DFT results

At the r2SCAN level, Li3CaMgGe4 (Amm2) shows a V/N of 20 A^3/atom.

At the r2SCAN level, Sc2S3 (Immm) shows a V/N of 22 A^3/atom.

At the r2SCAN level, cubic Co3Ge3Si4 (Im-3m, No. 229) shows a ΔHf of -0.1 eV/atom.

According to r2SCAN+rVV10, ZrRuOsSn (F-43m) has a ΔHf of -0.5 eV/atom.

At the HSE06 level, hexagonal Mg3Al4C4S (P63/mmc, No. 194) shows a calculated smallest direct gap of 3.56 eV.

At the r2SCAN level, TiCo4BeGa2 (P4/mmm) shows a net spin moment of 0.0 μ_B/atom.

At the r2SCAN level, Cs2CuNbTe4 (C2) shows a bulk modulus B of 14 GPa.

At the r2SCAN level, Rh12Ag3In14 (P-3m1) shows a density ρ of 10.54 g cm⁻³, an energy relative to the most stable decomposition products of 21 meV per atom, an energy of cohesion of 4.13 eV/atom and a total density of states (TDOS) at EF of 0.24 per eV per atom.

At the r2SCAN+rVV10 level, monoclinic rubidium thallium gallium telluride (RbTlGa2Te3) (P2/m, No. 10) shows a bulk modulus B of 25 GPa.

At the r2SCAN+U level, the (01-12) surface of trigonal nickel manganese chromium oxide (Ni2Mn2Cr2O9) (P-3c1, No. 165) shows a γ_surf of 1.4 J m⁻².

According to r2SCAN, the (103) surface of tetragonal neodymium silver germanide (NdAg2Ge2) (I4/mmm, No. 139) has a workfunction of 4.0 eV.

At the r2SCAN+rVV10 level, CuAl5 (Cmcm) shows a ΔHf of 0.0 eV/atom.